Calculated properties

According to r²SCAN, a Sn_Zn center in tetragonal Y4Au3Zn [P4/mmm] (site fraction 1/4) has a unit-cell edge length a of 3.585 angstrom, a lattice parameter c of 14.44 angstrom, a mean distance between the dopant and its 14 nearest neighbours of 3.360 angstrom and a ΔV_atom/V_atom of 1.304 %. At the r²SCAN level, triclinic Al21Si2P10As9 [P1] (two dopants in close proximity) shows a minimum Si–Si separation of 2.874 angstrom. According to r²SCAN+rVV10, an Ag_Sr center (8-fold site) in orthorhombic Sr3Sn2O7 [Cmcm] (site fraction 1/6) has a total spin moment per cell of 1 Bohr magnetons and a largest atomic spin magnetic moment of 0.319 Bohr magnetons. According to rev-vdW-DF2, orthorhombic TaO2I [Cmcm] has a me* of 0.46 m0. At the LDA level, an Al_Sn center (4-fold site) in orthorhombic SnS [Amm2] (16.7% Al doping) (remark: doubtful: the cells may differ in a second way, such as a distortion that only some of them made, so their differences needn't come from the stated change) shows a N(E) within ~0.4 eV of EF of 0.213 states/eV per atom. According to r²SCAN, a Sb_Zn center (next to 4 Te) in monoclinic Zn5STe4 [Cm] (site fraction 1/25) has an energy of substitution of 3.0 eV. At the HSE06+D3(BJ) level, VSb3Se8 [R-3m] shows a calculated band-gap energy of 0.0 eV. At the r²SCAN level, a PbFCl-type YSF(100) slab (thickness t = 14.9 Å) shows an E_vac − E_CBM of 3.7 eV. At the GGA-PBEsol level, cubic Cm3CdO4 [Pm-3m] (remark: not the ground state) shows a net spin moment of 2.5 μ_B/atom. According to r²SCAN, a neutral Mg vacancy (6-fold site) in Mg4TiSiO8 [C2/m] (28-atom cell, from the pure elements) has an energy of formation of 9.1 eV. According to r²SCAN, the (010) surface of MnP-type IrSi [Pnma] (9.7 Å film) has a N(E) within ~0.2 eV of EF of 0.498 states/eV per atom. At the r²SCAN+rVV10 level, Al substituting for Ga in orthorhombic Ga2Se3 [Imm2] (1 in 18) shows a calculated width of the largest electronic gap close to EF of 1.101 eV and a calculated HOMO-LUMO energy gap ΔEHL of 1.101 eV. Experiment gives undoped Ga2Se3 (β, Cc) a band gap of 1.98 eV (300 K, electrical).